Compound  Space group  System  Method  Remark  Result  measured
ordered Ba$_{0.5}$Sr$_{0.5}$O$_2$  C2/m, no. 12  -  sX-LDA  -  onset of the high-absorption region (α ≥ 10/μm) 5.939 eV; reflectivity R(λ = 589 nm) 8.646 %; refractive index n (λ = 589 nm) 1.833; absorption index k at 589 nm 0.000; refractive index n (λ = 193 nm) 2.134; absorption index k at 193 nm 0.301  -
Cd$_3$SnS$_4$  Pm, no. 6  -  B3LYP  -  onset of the high-absorption region (α ≥ 10/μm) 3.085 eV; reflectivity R(λ = 589 nm) 20.15 %; refractive index n (λ = 589 nm) 2.629; absorption index k at 589 nm 0.000; refractive index n (λ = 193 nm) 2.358; absorption index k at 193 nm 1.696  -
GaSnF$_5$  C2/c, no. 15  -  PBEsol  -  onset of the high-absorption region (α ≥ 10/μm) 4.007 eV; reflectivity R(λ = 589 nm) 8.304 %; refractive index n (λ = 589 nm) 1.810; absorption index k at 589 nm 0.000; refractive index n (λ = 193 nm) 1.671; absorption index k at 193 nm 0.842  -
LiAgCrO4  I-4  +3.6% uniaxial strain along [001]  r2SCAN  -  onset of the high-absorption region (α ≥ 10/μm) 1.995 eV; reflectivity R(λ = 589 nm) 29.59 %; refractive index n (λ = 589 nm) 3.174; absorption index k at 589 nm 0.780; refractive index n (λ = 193 nm) 1.795; absorption index k at 193 nm 0.948  -
chalcopyrite AlAgSe$_2$  I-42d, no. 122  +1.6% uniaxial strain along [110]  HSE06  -  onset of the high-absorption region (α ≥ 10/μm) 3.893 eV; reflectivity R(λ = 589 nm) 18.36 %; refractive index n (λ = 589 nm) 2.500; absorption index k at 589 nm 0.001; refractive index n (λ = 193 nm) 2.419; absorption index k at 193 nm 1.603  unstrained AlAgSe2 (chalcopyrite, I-42d): refractive index = 2.47
MgPbSe$_2$  Pmmn, no. 59  -  rev-vdW-DF2  doubtful  onset of the high-absorption region (α ≥ 10/μm) 1.541 eV; absorption index k at 589 nm 1.497  -
BiCu$_2$SbS$_2$Cl$_4$  Amm2, no. 38  -  rev-vdW-DF2  -  onset of the high-absorption region (α ≥ 10/μm) 1.579 eV; reflectivity R(λ = 589 nm) 32.98 %; refractive index n (λ = 589 nm) 3.395; absorption index k at 589 nm 0.973; refractive index n (λ = 193 nm) 1.393; absorption index k at 193 nm 1.600  -
stillwellite-type PbBPO$_5$  -  +2.4% biaxial strain in the (10-10) plane  PBEsol  -  onset of the high-absorption region (α ≥ 10/μm) 4.768 eV; reflectivity R(λ = 589 nm) 11.11 %; refractive index n (λ = 589 nm) 2.000; absorption index k at 589 nm 0.000; refractive index n (λ = 193 nm) 2.531; absorption index k at 193 nm 1.136  -
Ge2SSeTe2  P2  on the lattice of Sn2SSeTe2  PBEsol  -  onset of the high-absorption region (α ≥ 10/μm) 0.875 eV; reflectivity R(λ = 589 nm) 44.85 %; refractive index n (λ = 589 nm) 2.496; absorption index k at 589 nm 2.425; refractive index n (λ = 193 nm) 1.419; absorption index k at 193 nm 1.732  -
IrAsTe  Pca2$_1$, no. 29  -1.5% uniaxial strain along [010]  r2SCAN  -  onset of the high-absorption region (α ≥ 10/μm) 1.945 eV; reflectivity R(λ = 589 nm) 47.56 %; refractive index n (λ = 589 nm) 5.331; absorption index k at 589 nm 0.765; refractive index n (λ = 193 nm) 1.638; absorption index k at 193 nm 2.671  -
WSCl$_4$  P-1, no. 2  -  r²SCAN+D3(BJ)  -  onset of the high-absorption region (α ≥ 10/μm) 2.375 eV; reflectivity R(λ = 589 nm) 23.92 %; refractive index n (λ = 589 nm) 2.910; absorption index k at 589 nm 0.103; refractive index n (λ = 193 nm) 1.907; absorption index k at 193 nm 1.014  -
SiBr4  C2/c  -  LDA  -  onset of the high-absorption region (α ≥ 10/μm) 4.532 eV; reflectivity R(λ = 589 nm) 9.384 %; refractive index n (λ = 589 nm) 1.883; absorption index k at 589 nm 0.000; refractive index n (λ = 193 nm) 1.990; absorption index k at 193 nm 0.849  -
Cd$_2$PbRb$_2$Se$_4$  C2/m, no. 12  -  HSE06  -  onset of the high-absorption region (α ≥ 10/μm) 3.155 eV; reflectivity R(λ = 589 nm) 20.44 %; refractive index n (λ = 589 nm) 2.650; absorption index k at 589 nm 0.000; refractive index n (λ = 193 nm) 1.818; absorption index k at 193 nm 1.563  -
SnSc$_2$CdO$_6$  R3, no. 146  -1% uniaxial strain along [0001]  r²SCANh  -  onset of the high-absorption region (α ≥ 10/μm) 5.166 eV; reflectivity R(λ = 589 nm) 11.46 %; refractive index n (λ = 589 nm) 2.024; absorption index k at 589 nm 0.000; refractive index n (λ = 193 nm) 2.663; absorption index k at 193 nm 0.601  -
PbTiAs2O8  C2/m  -  LDA  -  onset of the high-absorption region (α ≥ 10/μm) 2.836 eV; reflectivity R(λ = 589 nm) 17.68 %; refractive index n (λ = 589 nm) 2.451; absorption index k at 589 nm 0.000; refractive index n (λ = 193 nm) 1.980; absorption index k at 193 nm 1.266  -
orthorhombic GeS  Pnma, no. 62  +1.8% shear strain between [010] and [001]  r²SCAN+rVV10  -  onset of the high-absorption region (α ≥ 10/μm) 2.147 eV; reflectivity R(λ = 589 nm) 39.24 %; refractive index n (λ = 589 nm) 4.320; refractive index n (λ = 193 nm) 1.581; absorption index k at 193 nm 2.788  unstrained GeS (Pnma): refractive index = 3.267 (at 589 nm)